Computed values

With optB88-vdW//rev-vdW-DF2, we obtain for Al(Me-amd) adsorbed on Al-terminated Ni2Al3(10-11) (Me-amd: N,N'-dimethylacetamidinate) (remark: the same calculation in rev-vdW-DF2 missed its lab check) a formation energy taking Al(s), CH₄(g), NH₃(g) and H₂(g) as the reference states of 1.93 eV.
Calculations on the germanium–tantalum complex (Ge_Zr–Ta_Zr) in baddeleyite (zirconia) (in its lowest form at each charge) with HSE06 hybrid DFT (remark: not checked against measurements) yield a relaxation volume in charge state -1 with the Fermi level at the valence band maximum of 3.3 Å³, a relaxation volume (charge state -1, electron reservoir at the CBM) of 3.8 Å³, a dΔE_f/dε for (001) in-plane biaxial strain (positive in tension), q = -1, ε_F = 0 at the VBM of -94 meV/% and a ∂E_form/∂ε for [100] uniaxial loading with free lateral relaxation, tensile strain positive, charge -1, Fermi energy at the VBM of -64 meV/%.
With RPBE, we obtain for a single Cr adatom at a close-packed step of Ir(100) (remark: the same calculation in r2SCAN+rVV10 missed its lab check on barriers) an upper-terrace diffusion barrier (hopping) of 0.740 eV, a migration barrier along the step bottom, by hopping of 0.628 eV, an E_a for step descent by exchange (initial state at the upper step edge) of 1.221 eV and an Ehrlich–Schwoebel barrier for exchange (step-descent saddle energy minus terrace saddle energy) of 0.529 eV.
With r²SCAN+rVV10, we obtain for a freestanding Hf₀.₅Zr₀.₅O₂ membrane with (011) faces and 8 cation layers, derived from the polar oIII polymorph (Pca2_1) (polar axis c, Hf and Zr in alternate planes, at -1.5% biaxial strain, with 1 × (OH⁻ added on the positive face and H⁺ added on the negative face) per 36 Å² cell) (remark: not checked against measurements; the bare film is only metastable; sensitive to the arrangement of H) an ionization potential change ΔI compared with the bare slab (bulk valence band top to vacuum level, both faces averaged) of 0.47 eV.
With DD-RSH-CAM, we obtain for indium-site barium in indium nitride (remark: this charge state isn't settled) a distance between Ba and its nearest neighbor N in the +1 charge state of 2.47 Å, a Ba displacement from the ideal lattice site, charge state +1 of 0.22 Å, a distance between Ba and its nearest neighbor N in the 0 charge state of 2.48 Å and a Ba displacement from the ideal lattice site, charge state 0 of 0.22 Å.
With rev-vdW-DF2, we obtain for decomposition of SiH₃Cl* to SiH₂Cl* + H* on Ru/Si-terminated RuSi(110) in the CsCl structure type, preloaded with 7.2 Cl/nm² (0.97 nm² cell) (remark: this method missed its lab check on clean surfaces' barriers; the layer rearranges into a higher form than its reference, and a lower one may exist; the surface itself rearranges) an activation barrier relative to the adsorbed reactant of 0.33 eV.
With optB88-vdW//rev-vdW-DF2, we obtain for the reaction SiHCl3* → SiCl3* + H* on Ni/Si-terminated NiSi(111) precovered with 1.9 acac per nm² (1.54 nm² cell, acac: acetylacetonate) (remark: the same calculation in rev-vdW-DF2 missed its lab check on clean surfaces' barriers; the clean surface's cell may differ in width) a ΔE_TS relative to the clean surface (gas-phase reference for both) of 0.00 eV.
With ωB97M-V/C-PCM//B3LYP-D4 with no outer waters, we obtain for the binding of the H₃SiO₄⁻ anion to [Cr(H₃SiO₄)(H₂O)₅]²⁺ yielding [Cr(H₃SiO₄)₂(H₂O)₄]⁺ + H₂O in water (ligand, in any protonation state: silicate) (remark: the same calculation in ωB97M-V/SMD missed its lab check) a log K for binding at 25 °C of 25.8.
With HSE06 (relaxed in HSE06), we obtain for hydrogen interstitial defect in a-In-Zn-O, In/Zn = 1/2 (156-atom sample no. 3, Fermi level at the conduction band minimum, against ½H2) (remark: a learned potential made the glass; the activation energy is too high, to judge by measurements) a combined formation (lowest) and long-range migration energy, E_f + E_b, in the +1 charge state of -0.08 eV.
Calculations on the elementary step *SiH₂I₂ → *SiH₂I + *I on Si-terminated C54-TiSi₂(111) in the presence of 3.7 preadsorbed N(CH₃)₂ per nm² (1.36 nm² cell) with r²SCAN+rVV10//rev-vdW-DF2 (remark: the same calculation in rev-vdW-DF2 missed its lab check on clean surfaces' barriers; it may split as it lands; the layer rearranges into a higher form than its reference, and a lower one may exist) yield an activation barrier relative to the adsorbed reactant of 0.71 eV.
With optB88-vdW//rev-vdW-DF2, we obtain for dissociation of adsorbed HI into adsorbed H and I on Si-terminated Mo₃Si(110) precovered with 6.7 I per nm² (1.35 nm² cell) (remark: the same calculation in rev-vdW-DF2 missed its lab check on clean surfaces' barriers; it binds differently on the clean surface) a ΔE_TS relative to the clean surface (gas-phase reference for both) of 0.55 eV.
With HSE06 hybrid DFT, we obtain for hafnium-site lutetium in ferroelectric orthorhombic hafnium oxide (charge 0, spin 1/2, about C1 symmetry, nucleus: O with 3 Hf at 2.12 to 2.24 Å and 1 O at 2.34 Å, with the most spin) (remark: a lower, rearranged state exists; the defect's images may have set the spin's place; the electron may be partly the host's own) a p-orbital spin population in the atom's PAW sphere of 0.442 electrons.
With r²SCAN+rVV10, we obtain for the reaction SiH2CH3* → SiH2* + CH3* (decomposition of an adsorbed fragment; the group's CH3 moves to a surface Si atom that is two bonds from its site, and its Si atom bonds to a surface Ge atom that is two bonds from its site) at the two atoms of one dimer (Si-SiH2CH3 and Si-H) on Si₀.₅Ge₀.₅(001)-(2×1) at the Si in-plane lattice parameter (ε = −2.0%), otherwise clean (2.36 nm² cell) (remark: this method missed its lab check on barriers; a lower path may exist; a state with two lone dangling bonds may have a lower, spin-polarized form; may be too high, as neighbouring dimers tilt alike at a saddle; one random arrangement of the alloy; the reference surface relaxed to a lower form) a forward activation energy of 1.24 eV and an energy barrier of the reverse step of 1.38 eV.
With HSE06 ΔSCF on r²SCAN geometries, we obtain for the phosphorus–yttrium complex (P_Ge–Y_Ge) in quartz-type germanium dioxide (charge 0, atom: O with 1 P at 1.49 Å and 1 Y at 2.20 Å, 1.5 Å from the defect) (remark: such values missed their lab check) an O 1s binding energy shift with respect to the pristine bulk of 0.15 eV.
Calculations on a single Ru adatom at a type-A step edge (square microfacet) of Ru(0001) with every third edge atom replaced by W with RPBE (remark: the added element's arrangement is assumed) yield an E(step foot) − E(terrace) of -1.148 eV.
Calculations on the etch step (*N)2(*NH)SiF + HF(g) + H2O(g) → (*N)2SiF2···*NH2 + H2O(g) (HF adding across the Si-N back bond (to *NH), with H2O as the proton's relay; biaxially strained by -2%) on β-Si₃N₄(0001) surface with 6.0 NH₂ groups and 6.0 NH groups per nm² (1.44 nm² cell) with HSE06-D3(BJ)//r²SCAN+rVV10 with a CCSD(T) cluster correction (remark: not checked against measurements) yield a pre-reaction coadsorption energy of the two molecules (negative values indicate binding) of -1.20 eV.
Calculations on an O atom (bonded to 1 In and 2 Ga; 3.34 Å from the defect) at an O vacancy holding two H (charge +2; as one H on metal and a hydroxyl; the missing O was bonded to 3 Ga; nearest metals Ga at 1.8 Å, Ga at 2.3 Å, Ga at 2.7 Å, Ga at 3.0 Å and Ga at 3.0 Å) in amorphous In-Ga oxide (In:Ga = 1:2) with r2SCAN meta-GGA (remark: such values missed their lab check; a learned potential made the glass) yield an oxygen-17 quadrupolar coupling C_Q of 5.25 MHz and an EFG tensor asymmetry of 0.60.
With r²SCAN+rVV10, we obtain for the band of the Si-Si stretch of SiH3 bonded to Si (mixed with the Ge-Si stretch of SiH2 bonded to Ge and Si; one mode per cell) at the reacting site after the step Si2H6(g) → Si2H5* + H* (at two bonded surface atoms (bare Ge and bare Ge)) on otherwise hydrogen-covered silicon (110) face (1.3 nm² cell) (remark: not checked against measurements; the product may have lower forms) a surface-normal component of the infrared intensity per cell of 0.7 km/mol.
With r2SCAN meta-GGA, we obtain for an O atom (bonded to 4 In; 3.75 Å from the defect) at an O vacancy (charge +2; the missing O was bonded to 3 In; nearest metals In at 2.2 Å, In at 2.3 Å, In at 2.4 Å, Ga at 3.6 Å and Ga at 3.8 Å) in amorphous In-Ga mixed oxide with a molar In-to-Ga ratio of 3:1 (remark: not checked against measurements; a learned potential made the glass; includes a lasting rearrangement of the glass; without the cell's charged background, about 0.2 eV higher per unit of positive charge; with the core hole its sign may differ) an initial-state O 1s core-level binding energy shift relative to the O average in the defect-free film of 0.14 eV and a defect-induced initial-state shift in the O 1s binding energy of the same atom of 0.10 eV.
With r²SCAN with a full core hole, we obtain for an O atom (neighbours Ga at 1.84 Å (which has 4 O), Ga at 1.86 Å (4 O), Zn at 1.95 Å (4 O)) in amorphous Ga-Zn mixed oxide with a molar Ga-to-Zn ratio of 1:1 (defect-free, quenched sample 6, 1 eV broadening, energy scale calibrated to ZnO's measured peak) (remark: not checked against measurements; a learned potential made the glass) a maximum cross-section σ_max of the 1st of 3 O K-edge absorption peaks of 1.19 Mb, an oxygen K-edge photoabsorption cross section at peak 2 of 3 of 1.27 Mb and an O K-edge absorption cross section at the 3rd of 3 peaks of 0.37 Mb.
Calculations on MoO₂Br₂ adsorbed on the (110) facet of Mo₅Si₃ with Si as the terminating layer with detailed balance with unit sticking on rev-vdW-DF2 (remark: this method missed its lab check on binding energies) yield a log10 k_des (s⁻¹) at 200 °C of -11.6, a log10 k_des (s⁻¹) at 300 °C of -6.2 and a log10 k_des (s⁻¹) at 400 °C of -2.5.
With r²SCAN on r²SCAN+rVV10 geometries, we obtain for an O atom (bonded to Mo; accepting an H bond from S; one of 2 alike) of intact adsorbed MoO2Cl2 on cubic (zinc-blende) ZnS(110) with a 1:1 H₂S:top-layer Zn ratio, one third of the H₂S split to SH + H (coverage 0.82 per nm²) (remark: the surface is metastable, as it has a lower form; less sure, as electrons probably drifted into a level that the hole pulls down) an atoms-in-molecules (AIM) charge on O with the core vacancy present and its charge counted of -0.58 e and a Bader electrons gained by the adsorbate upon core-hole creation (overestimates the charge transfer) of 0.27.
Calculations on a Zn atom (bonded to 4 O at 1.88 to 2.14 Å) in a-InGaZnO (In:Ga:Zn = 2:1:3) (defect-free, quenched sample 3) with r2SCAN meta-GGA (remark: such values missed their lab check; a learned potential made the glass) yield a ⁶⁷Zn quadrupole coupling constant (C_Q) of -29.0 MHz and an EFG tensor asymmetry of 0.52.
With r2SCAN meta-GGA, we obtain for an O atom (bonded to 1 In, 1 Ga and 1 Zn at 1.83 to 2.06 Å) in a-InGaZnO (In:Ga:Zn = 1:3:6) (defect-free, quenched sample 8) (remark: such values missed their lab check; a learned potential made the glass) an oxygen-17 quadrupolar coupling C_Q of 4.36 MHz and an EFG tensor asymmetry of 0.27.